Simulation summary

The vacancy-tin pair (V$_{Ga}$–Sn$_{Ga}$) in β-Ga$_2$O$_3$ (C2/m, No. 12) (charge -1, spin 1/2, on the Ga site with 4 O at a mean 1.84 Å and the Ga site with 4 O at a mean 1.84 Å, about Cs symmetry, nucleus: Ga with 6 O at 1.93 to 2.11 Å, 1.99 Å from the atom with the most spin, mean of 2 alike) was studied in DD-PBE0 on HSE06 geometries (remark: this charge is never the stable one), where its quadrupole coupling eQVzz/h of ⁶⁹Ga equals 10.6 MHz and its net spin on the atom (in its Voronoi cell) equals -0.007 electrons.

Within DD-PBE0 on HSE06 geometries, the cadmium-cadmium pair (Cd$_{Ga}$–Cd$_{Ga}$) in wurtzite GaN (charge -1, spin 1/2, about Cs symmetry, nucleus: Ga with 4 N at 1.92 to 1.96 Å, 5.04 Å from the atom with the most spin, mean of 2 alike) is found to have a quadrupole coupling eQVzz/h of ⁶⁹Ga of -6.66 MHz and a net spin on the atom (in its Voronoi cell) of 0.001 electrons.